First-principles data

MS-PBEl gives the neutral In vacancy (Vac(In)) in InMnV6 (Pm-3, cubic) (32-atom cell) a density of states within about 0.4 eV of the Fermi level of 1.174 states/eV per atom.